Within r²SCAN, HfZn [Pm-3m] is found to have a cell volume per atom of 18 Å³/atom. Within r2SCAN+rVV10, Sr3O2Te [Immm] is found to have a magnetic moment per atom of 0.0 μB per atom.